DFT results

Within PBEsol on rescaled r²SCAN geometries (VASP), N_Se at the (0001) I2 stacking fault in hexagonal CdSe (P6₃mc) (charge state -1, relative to its bulk site on the lower-energy side of the polar fault) (remark: not checked against measurements; uncertain by about 0.01 eV from the potential step across the fault) is found to have a relative defect energy ΔE at a cubic (k) site 0.4 Å from the fault mid-plane towards the anion-polar face of 0.025 eV and a segregation energy in a cubic-stacked layer 3.1 Å from the fault centre towards the cation face of 0.009 eV.

Li in an interstitial site at the coherent twin boundary with (111) twin plane in cubic GaP (F-43m) (rotational twin, q = +1, referenced to its lowest-energy bulk site on the polar fault's low-energy side) was studied in PBEsol on rescaled r²SCAN geometries (VASP) (remark: not checked against measurements; a relaxation didn't converge; uncertain by about 0.005 eV from the potential step across the fault), where its relative defect energy ΔE at a site neighbouring 4 P, 2.8 Å from the fault mid-plane on the anion-face side equals -0.012 eV.

Within PBEsol on rescaled r²SCAN geometries (VASP), Mo_Sc at the (111) APB in cubic Al₃Sc (Pm-3m) (with a 1/2[1-10] translation across the fault, measured from the value at its bulk site) (remark: not checked against measurements; the reference site may not be converged) is found to have a site energy at 1.2 Å from the fault center with 11 Al and 1 Sc neighbors of -0.762 eV and a site energy at 3.5 Å from the fault center with 12 Al neighbors of -0.173 eV.

Within r²SCAN (VASP), O_Sb at the (110) APB in cubic GaSb (F-43m) (q = +1, with respect to the same defect in the bulk) (remark: not checked against measurements; the charge may not stay on the guest; may be too low, as whole planes slid) is found to have a site energy at 1.2 Å from the fault center with 3 Ga and 1 Sb neighbors of 0.060 eV, a site energy at 3.2 Å from the fault center with 4 Ga neighbors of -0.065 eV and a site energy at 5.4 Å from the fault center with 4 Ga neighbors of -0.002 eV.

Within r²SCAN (VASP), interstitial sodium at an intrinsic stacking fault on the (111) plane of cubic AlN (F-43m) (q = +1, with respect to the lowest-energy bulk site on the polar fault's low-energy side) (remark: not checked against measurements; uncertain by about 0.02 eV from the potential step across the fault) is found to have a relative energy of the site coordinated by 6 N and 3 Al atoms, 1.2 Å from the fault centre towards the cation-terminated face of -1.035 eV, a site energy E_site for a position adjacent to 6 N and 3 Al, offset 1.4 Å from the middle of the fault toward the anion-polar face of -0.788 eV, a relative energy of the site coordinated by 4 Al and 6 N atoms, 3.5 Å from the fault centre towards the cation-terminated face of 0.036 eV, a relative defect energy ΔE at a site neighbouring 4 N, 3.5 Å from the fault mid-plane on the anion-face side of 0.605 eV, a site energy E_site for a position adjacent to 4 N and offset 4.1 Å from the middle of the fault toward the cation-polar face of 0.117 eV and a site energy E_site for a position adjacent to 4 Al and 6 N, offset 4.1 Å from the middle of the fault toward the anion-polar face of 0.520 eV.

Within DFT (PBEsol), the Si impurity on the (111) surface of cubic Co (Fm-3m) (referenced to silicon replacing a surface-layer cobalt atom in the middle of the terrace, one solute per 7.3 Å of step, on unreconstructed vicinal (332) with terraces of width 11.3 Å and close-packed B steps exposing triangular microfacets) (remark: not checked against measurements) is found to have a relative energy of the solute on a step-edge Co lattice site of -0.10 eV, a relative energy of the solute on a first-layer Co lattice site at the base of the step of 0.45 eV, a site energy E_site as an adatom attached to the step edge (bulk reference for the extra host Co atom) of 0.49 eV and a site energy as a terrace adatom (extra Co atom referenced to the bulk) of 1.43 eV.